Simulation summary

[r2SCAN+rVV10] TiNb3S6 (P63/mcm): atomic volume = 18 Å³/atom
[r²SCAN] NaB4P5 (P-4m2): computed Eg = 1.6 eV
[r2SCAN+rVV10] Al2AsP (I-42d), interstitial H (H(i)): H binding energy (one added atom) = -1.92 eV, volume change on inserting one H atom = 1.8 Å³, net cell magnetic moment change ΔM for one added H atom = 1 Bohr magnetons
[r2SCAN+rVV10] Pd2Pt5Bi (I4/mmm), (101) surface plane: γ_surf = 1.6 J/m²